Mn2RhAuN in P4/mmm
functional: r²SCAN
400–700 nm absorption cross section per volume of a sphere in water in the small-particle limit: 14 μm²/μm³
700–1350 nm absorption cross section per volume of a sphere in water in the small-particle limit: 4.4 μm²/μm³

Cs4CaSn3Cl12 in Im-3m
functional: HSE06
calculated band gap Eg: 2.38 eV

BaIr3Si2 in P6/mmm
functional: r²SCAN
real part of the dielectric function at 633 nm: -2.6
Im(ε) at 633 nm: 12

ScCrPoO6 in P-31c
functional: r²SCAN
absolute value of the nuclear quadrupole coupling constant of chromium: 2.35 MHz
highest NQR transition frequency for Cr: 1.18 MHz
EFG Vzz (Po): 10.6 ×10²¹ V/m²
electric field gradient asymmetry η at the polonium nucleus: 0.20
EFG Vzz (O): 10.1 ×10²¹ V/m²
electric field gradient asymmetry η at the oxygen nucleus: 0.92